DFT results

At the binary-encounter-Bethe (BEB) theory on Hartree-Fock orbitals with an ωB97M-V threshold level, gaseous AlMe2(OSiMe3) (name: dimethyl(trimethylsiloxo)aluminium) (remark: not checked against measurements) shows a total electron impact ionisation cross-section at 70 eV of 21.7 Å², a total electron impact ionisation cross-section at 100 eV of 21.0 Å², a total electron impact ionisation cross-section at 200 eV of 16.5 Å², a total electron impact ionisation cross-section at 500 eV of 9.59 Å² and a total electron impact ionisation cross-section at 1000 eV of 5.79 Å².